When the point defect As_{O} (site 2 of 3) in Ruddlesden–Popper Zr2Ba3O7 (14.3% As-doped) is calculated with rSCAN (remark: doubtful: the moment doesn't fit the electron count, so bands are partly filled on this k-mesh), the net magnetic moment of the simulation cell (spin only) is 0.889 μ_B and the highest spin magnetic moment among all atomic sites is 0.350 μ_B.
We ran PBE on the neutral point defect v_{Zn} in B3 ZnO (cell size N_atoms = 32) (remark: doubtful: the moment doesn't fit the electron count, so bands are partly filled on this k-mesh) and found that its net magnetic moment of the simulation cell (spin only) is 1.326 μ_B and its highest spin magnetic moment among all atomic sites is 0.159 μ_B.
We ran PBEsol on the point defect O_{F} in cadmium fluoride (CdF2) (#139) (-1.2% equibiaxial strain parallel to (001), O doping level 2.5%) and found that its net magnetic moment of the simulation cell (spin only) is 1 μ_B and its highest spin magnetic moment among all atomic sites is 0.649 μ_B.
We ran PBEsol+D3 on a neutral Al vacancy in GaAlN2 (R-3m) (32-atom cell) (remark: doubtful: the moment doesn't fit the electron count, so bands are partly filled on this k-mesh) and found that its net magnetic moment of the simulation cell (spin only) is 0.659 μ_B and its highest spin magnetic moment among all atomic sites is 0.035 μ_B.